| Compound | Space group | Method | Result |
|---|---|---|---|
| orthorhombic Zr₂CaTeO₈ | No. 65 | r2SCAN with spin–orbit coupling | valence spin splitting 0.00 meV; valence spin splitting coefficient α 0.00 eV Å; conduction spin splitting 0.00 meV; conduction spin splitting coefficient α 0.00 eV Å |
| trigonal InScGeBr₆ | No. 149 | r2SCAN with spin–orbit coupling | valence spin splitting 60 meV; valence spin splitting coefficient α 0.27 eV Å; conduction spin splitting 8 meV |
| monoclinic MoSrON₂ | No. 14 | r2SCAN with spin–orbit coupling | valence spin splitting 0.00 meV; valence spin splitting coefficient α 0.00 eV Å; conduction spin splitting 0.00 meV; conduction spin splitting coefficient α 0.00 eV Å |
| Na3Ba3AsP2 | P-62m | r2SCAN with spin–orbit coupling | valence spin splitting 0.00 meV; conduction spin splitting 0.00 meV |
| triclinic C₁₉H₁₅N₃O₃ | No. 2 | r2SCAN with spin–orbit coupling | valence spin splitting 0.00 meV; valence spin splitting coefficient α 0.00 eV Å; conduction spin splitting 0.00 meV; conduction spin splitting coefficient α 0.00 eV Å |
| orthorhombic CdBaO₂ | No. 62 | r2SCAN with spin–orbit coupling | valence spin splitting 0.00 meV; valence spin splitting coefficient α 0.00 eV Å; conduction spin splitting 0.00 meV; conduction spin splitting coefficient α 0.00 eV Å |
| orthorhombic WPaRbO₆ | No. 74 | r2SCAN with spin–orbit coupling | valence spin splitting 0.00 meV; valence spin splitting coefficient α 0.00 eV Å; conduction spin splitting 0.00 meV; conduction spin splitting coefficient α 0.00 eV Å |
| orthorhombic NaKSiF₆ | No. 62 | r2SCAN with spin–orbit coupling | valence spin splitting 0.00 meV; valence spin splitting coefficient α 0.00 eV Å; conduction spin splitting 0.00 meV; conduction spin splitting coefficient α 0.00 eV Å |
| C8H9F2N3O4 | P21 | r2SCAN with spin–orbit coupling | valence spin splitting 0.00 meV; conduction spin splitting 0.00 meV |
| CuAu-ordered In₀.₅Al₀.₅As | - | r2SCAN with spin–orbit coupling | valence spin splitting 0.00 meV; conduction spin splitting 0.00 meV |
| tetragonal Sc₂Ba₃O₅S | No. 123 | r2SCAN with spin–orbit coupling | valence spin splitting 0.00 meV; valence spin splitting coefficient α 0.00 eV Å; conduction spin splitting 0.00 meV; conduction spin splitting coefficient α 0.00 eV Å |
| TlBaPaS4 | I4mm | r2SCAN with spin–orbit coupling | valence spin splitting 0.00 meV; valence spin splitting coefficient α 0.05 eV Å; conduction spin splitting 0.00 meV |